Calculated properties

Task: estimate the r2SCAN+U result for rhombohedral Ba2CaNi3F12 in R-3m, rhombohedral.
Answer: other spins edge below the valence band top 0.17 eV and other spins edge above the conduction band bottom 0.19 eV

Task: estimate the r2SCAN result for cryolite-type Na3CuF6.
Answer: other spins edge below the valence band top 0.50 eV and other spins edge above the conduction band bottom 4.98 eV

Q: What does r2SCAN+U give for orthoferrite EuFeO3 in Pnma, orthorhombic?
A: The other spins edge below the valence band top is 0.09 eV and the other spins edge above the conduction band bottom is 2.51 eV.

Q: What does r2SCAN+U give for Cs2CeCu3F12 in R-3m?
A: The other spins edge below the valence band top is 0.08 eV and the other spins edge above the conduction band bottom is 0.00 eV.

Task: estimate the r2SCAN+U result for triclinic V(PO4)F in P-1, triclinic.
Answer: other spins edge below the valence band top 0.85 eV and other spins edge above the conduction band bottom 0.87 eV

Q: What does r2SCAN+rVV10 give for C14H32B2CoO18 in P-1?
A: The other spins edge below the valence band top is 0.93 eV and the other spins edge above the conduction band bottom is 0.03 eV.

Q: What does r2SCAN give for tetragonal Na5Eu4Si4O16F in I-4, tetragonal?
A: The other spins edge below the valence band top is 0.46 eV and the other spins edge above the conduction band bottom is 3.87 eV.

Q: What does r2SCAN+U give for cubic PbNpF6 in Fm-3m, cubic?
A: The other spins edge below the valence band top is 1.04 eV and the other spins edge above the conduction band bottom is 0.34 eV.

Task: estimate the r2SCAN+rVV10 result for C14H22CoN4O12 in P-1.
Answer: other spins edge below the valence band top 0.42 eV and other spins edge above the conduction band bottom 0.07 eV

Q: What does r2SCAN+U give for trigonal RaFeTeO6 in P312, trigonal?
A: The other spins edge below the valence band top is 0.88 eV and the other spins edge above the conduction band bottom is 1.32 eV.

Task: estimate the r2SCAN+U result for monoclinic Rb2InPuCl6 in P21/c, monoclinic.
Answer: other spins edge below the valence band top 0.36 eV and other spins edge above the conduction band bottom 1.63 eV

Task: estimate the r2SCAN+rVV10 result for tetragonal CsAmCl3 in P4/mbm, tetragonal.
Answer: other spins edge below the valence band top 4.74 eV and other spins edge above the conduction band bottom 0.28 eV

Task: estimate the r2SCAN result for rhombohedral La3GdZr4O14 in R-3m, rhombohedral.
Answer: other spins edge below the valence band top 0.04 eV and other spins edge above the conduction band bottom 0.04 eV

Task: estimate the r2SCAN+U result for MgPaPuO6 in P-31c.
Answer: other spins edge below the valence band top 0.09 eV and other spins edge above the conduction band bottom 0.43 eV

Q: What does r2SCAN+rVV10 give for monoclinic KAmSiS4 in P21, monoclinic?
A: The other spins edge below the valence band top is 0.70 eV and the other spins edge above the conduction band bottom is 2.63 eV.

Q: What does r2SCAN+rVV10 give for C14H12CuN4O4 in P21/c?
A: The other spins edge below the valence band top is 0.62 eV and the other spins edge above the conduction band bottom is 1.25 eV.